First-principles data

Q: What does PBE0 give for a complex of substitutional scandium on the hafnium site and an interstitial hydrogen atom in ferroelectric orthorhombic hafnia?
A: The binding energy Eb (positive = bound) for (Sc_Hf–H_i)¹⁺ formed from Sc_Hf⁰ + H_i¹⁺ is 0.27 eV, the binding energy Eb (positive = bound) for (Sc_Hf–H_i)⁰ formed from Sc_Hf¹⁻ + H_i¹⁺ is 0.44 eV and the binding energy Eb (positive = bound) for (Sc_Hf–H_i)²⁻ formed from Sc_Hf¹⁻ + H_i¹⁻ is -0.02 eV.

Q: What does DFT (r2SCAN) give for the (110) face of EuSn (space group #63) (terminated by Eu over Sn)?
A: The isotropic part of the surface stress tensor (positive for tension) is 0.1 N/m.

Q: What does r²SCAN with HSE06 band edges give for substitutional potassium on the barium site in Ba4PtTi2O10 (space group #64) (crystallographic site 8f, atomic coordinates (0, 0.23, 0.1)) (remark: further charges may be stable)?
A: The no. of unpaired electrons for defect charge 0 is 1 and the no. of unpaired electrons for defect charge -1 is 0.00.

Task: estimate the hybrid DFT (HSE06) result for an oxygen vacancy in gittinsite (CaZrSi2O7) (Wyck. 2b, frac. coords. 0 0.23 0.5) (remark: further charges may be stable).
Answer: transition level ε(0/2+) measured from the VBM 4.08 eV and transition level ε(0/2+) measured down from the CBM 2.51 eV

Task: estimate the DFT (r2SCAN) result for the (10-11) face of CaAuAl4Ge2 (space group #166) (terminated by Al over Ge).
Answer: electron work function 4.78 eV

Q: What does r²SCAN+rVV10 give for the (100) face of Ba4Ga4SnSe12 (space group #114) (terminated by Se over Ga and BaSe, from the bulk band edges)?
A: The EA is 3.47 eV.

Task: estimate the hybrid DFT (HSE06) result for Al on Zn's site next to a vacancy of Te in ZnTe (space group F-43m) (remark: Al_Zn–v_Te can rearrange into a lower defect; v_Te can rearrange into a lower defect).
Answer: binding energy Eb (positive = bound) for EF at the VBM -1.18 eV and binding energy Eb (positive = bound) for EF at midgap 0.14 eV

Q: What does r²SCAN with HSE06 band edges give for substitutional potassium on the barium site in copper barium tin sulfide (space group #152) (in the growth limit that most favours this defect)?
A: The defect formation energy at the valence band maximum (q = 0) is 0.88 eV and the defect formation energy at the valence band maximum (q = -1) is 0.95 eV.

Q: What does hybrid DFT (HSE06) give for the (110) face of Ga2TeSe2 (space group #109) (terminated by a half layer of Se over Ga, from the bulk band edges)?
A: The ionization energy is 5.87 eV.

Task: estimate the r²SCAN+U+rVV10 result for the (110) face of chromium tetrafluoride (space group #15) (terminated by F over F, F, F, F and F).
Answer: surface energy 0.13 J/m^2

Q: What does r²SCAN+rVV10 give for the (110) surface of CdSb2 (space group Pna21) (ending in Cd over CdSb2)?
A: The isotropic part of the surface stress tensor (positive for tension) is 0.2 N/m.

Q: What does DFT (r2SCAN) give for the (40-1) face of Cu2TiS3 (space group #12) (terminated by CuS over S, from the bulk band edges)?
A: The ionization energy is 5.24 eV.

Q: What does r²SCAN with HSE06 band edges give for substitutional chlorine on the oxygen site in SnGeO4 (space group #65) (Wyckoff position 4i (0, 0.32, 0))?
A: The transition level ε(0/1+) measured from the VBM is 2.95 eV and the transition level ε(0/1+) measured down from the CBM is 0.02 eV.

Task: estimate the DFT (r2SCAN) result for a substitutionally disordered alloy of ScGe0.733Ga0.267 (space group #63).
Answer: cell volume per atom 19.3 Å³ per atom

Task: estimate the r²SCAN with HSE06 band edges result for an interstitial titanium atom in disilicon dinitride oxide (space group #36).
Answer: emission FWHM at 300 K for hole capture in charge state +1 0.61 eV

Task: estimate the r²SCAN+U result for the (100) face of Sr3CoRuO6 (space group #15) (terminated by O over SrCo and, on the other side, terminated by O over Sr).
Answer: surface energy γ̄ (mean of top and bottom surfaces) 1.08 J/m^2 and directionally averaged mean tensile surface stress f 1.2 N/m

Task: estimate the r²SCAN+rVV10 with HSE06 band edges result for a tellurium vacancy in Ta6O13(TeO3)2 (space group #176) (in the growth limit that most favours this defect).
Answer: defect formation energy at the valence band maximum (q = +2) 0.28 eV, defect formation energy at the valence band maximum (q = +1) 2.27 eV, defect formation energy at the valence band maximum (q = 0) 3.55 eV, defect formation energy at the valence band maximum (q = -1) 5.45 eV, defect formation energy at the valence band maximum (q = -2) 7.02 eV and defect formation energy at the valence band maximum (q = -3) 9.37 eV

Q: What does DD-RSH-CAM give for Si on Al's site in Mg2Al2S5 (space group P-3m1)?
A: The transition level ε(1-/1+) measured from the VBM is 2.31 eV and the transition level ε(1-/1+) measured down from the CBM is 1.36 eV.

Q: What does r²SCAN+rVV10 with HSE06 band edges give for Ge vacancy in Cd2GeSiAs4 (space group I-4) (remark: further charges may be stable)?
A: The emission FWHM at 300 K for hole capture in charge state -3 is 0.18 eV.

Task: estimate the hybrid DFT (HSE06) result for a complex of substitutional beryllium on the boron site and an arsenic vacancy in c-boron arsenide (remark: Be_B–v_As can rearrange into a lower defect).
Answer: magnetic moment (q = 0) 0 Bohr magnetons

Task: estimate the CCSD(T) embedded in RPA+ result for interstitial copper (Cu_i) diffusion in α-quartz silicon dioxide (q=+1) (remark: In this method r2SCAN's two structures are level within 0.03 eV, so they probably aren't its own minimum and saddle, and its own barrier may be higher; this method missed its lab check).
Answer: activation energy for migration along [0 0 1] 0.01 eV

Task: estimate the r²SCAN+rVV10 with HSE06 band edges result for a hydrogen vacancy in lithium borohydride monoammoniate (space group #62) (4c site (0.26, 0.25, 0.95), in equilibrium with the host's decomposition products).
Answer: formation energy ΔEf with the Fermi level at the center of the bandgap 1.04 eV

Q: What does r²SCAN with HSE06 band edges give for a zinc vacancy in MgZn3S4 (space group #215) (in the growth limit that most favours this defect) (remark: further charges may be stable)?
A: The formation energy ΔEf with the Fermi level at the center of the bandgap is 1.56 eV.

Task: estimate the DFT (r2SCAN) result for the (001) face of LaIrAs (space group #109) (terminated by a half layer of La over As and, on the other side, terminated by a half layer of La over Ir).
Answer: surface energy γ̄ (mean of top and bottom surfaces) 1.47 J/m^2 and directionally averaged mean tensile surface stress f -0.6 N/m